Simulation summary

LaNiZn2 in Cmmm, +2.4% uniaxial strain along [010] by PBE -> DOS near E_F (about ±0.2 eV) 0.632 states/eV per atom
silver(II) oxide in P4_2/mmc, +1.6% biaxial strain in the (001) plane by PBEsol -> DOS near E_F (about ±0.2 eV) 0.424 states/eV per atom, Fermi-surface average of v_F 3.734 10⁵ m/s, ΔE vs. the undeformed cell 2.180 meV atom⁻¹, mean in-plane stress (negative in compression) 1.763 GPa
RbGaOSe in Pmm2, on the lattice of KGaOSe by PBEsol -> DOS near E_F (about ±0.2 eV) 0.176 states/eV per atom, Fermi-surface average of v_F 3.958 10⁵ m/s
TiCo2Al in P4/mmm by PBE -> DOS near E_F (about ±0.2 eV) 0.731 states/eV per atom, Fermi-surface average of v_F 2.699 10⁵ m/s
ZnNiB in Pmn21 by LDA (VWN) -> DOS near E_F (about ±0.2 eV) 0.350 states/eV per atom
V4CN3 in Pm-3m, -1.2% uniaxial strain along [001] by PBEsol -> DOS near E_F (about ±0.2 eV) 0.709 states/eV per atom, uniaxial tensile stress (negative in compression) -9.013 GPa
HfTi3 in Pmmm by TPSS -> DOS near E_F (about ±0.2 eV) 1.649 states/eV per atom, Fermi-surface average of v_F 2.693 10⁵ m/s
WMoSi4 in C2/m, +3% shear strain between [001] and [010] by LDA -> DOS near E_F (about ±0.2 eV) 0.085 states/eV per atom, ΔE vs. the undeformed cell 7.895 meV atom⁻¹, shearing stress 6.360 GPa
iron telluride in P6_3/mmc, on the lattice of MnTe by PBE -> DOS near E_F (about ±0.2 eV) 1.579 states/eV per atom, largest on-site spin moment 3.005 μB; vs expt.: unstrained FeTe (P4/nmm): ordered moment 2 μB (for Fe, approximate value, slight excess Fe, neutron diffraction)
TiMoSe4 in P-6m2, +0.75% uniaxial strain along [0001] by GFN1-xTB (tight binding) (remark: doubtful: it relaxed to a cell whose proportions differ from the given one's by over 8%) -> DOS near E_F (about ±0.2 eV) 0.344 states/eV per atom, ΔE vs. the undeformed cell 0.150 meV atom⁻¹, uniaxial tensile stress (negative in compression) 0.516 GPa
V2PAsS6 in Cm by LDA -> DOS near E_F (about ±0.2 eV) 0.582 states/eV per atom, DOS spin polarization near E_F 89.40 %, largest on-site spin moment 1.539 μB
Sc3CoC4 in Immm by LDA -> DOS near E_F (about ±0.2 eV) 0.404 states/eV per atom